The (010) surface of Pb3SnSe2Te2 in Cm (4.4 Å film) was studied in DFT (LDA) (remark: doubtful: it includes the strain energy of another functional's geometry), where its γ_surf equals 0.33 J m⁻².

The (11-20) surface of Hf2PtNiSi2 in R3m (8.3 Å film) was studied in DFT (LDA), where its CBM depth below vacuum equals 4.18 eV.

Within HISS, the (110) face of Zr2NbPd in P4/mmm, #123 (9.5 Å slab) is found to have a calculated band gap of 0.00 eV.

A neutral Fe vacancy in Fe2PtNi in I4/mmm (32-atom cell) was studied in HISS, where its D(E) averaged from about 0.4 eV below to about 0.4 eV above E_F equals 0.282 states/eV per atom, its spin polarization around the Fermi energy equals -40.29 % and its largest local spin magnetic moment μ_spin equals 3.560 Bohr magnetons.

Within r²SCAN+D3(BJ), ScSbSe2S in Pm is found to have an average electron effective mass of 0.69 m0.

Rh3Ga in Pm-3m, #221 was studied in r²SCAN+SOC, where its D(E) averaged from about 0.2 eV below to about 0.2 eV above E_F equals 1.021 states/eV per atom and its average electron speed at the Fermi level equals 2.998 10⁵ m/s.

Within DFT-PBEsol, manganese on the silicon site in chalcopyrite zinc silicon arsenide (on 1 of 10 sublattice sites) is found to have a calculated E_LUMO − E_HOMO of 0.000 eV.

Within r²SCAN+SOC, a neutral gold vacancy defect (next to 6 Au and 8 Zn) in NiAu4Zn3 in P4/mmm, #123 (calculated in a cell of 32 atoms) is found to have a D(E) averaged from about 0.4 eV below to about 0.4 eV above E_F of 0.429 states/eV per atom.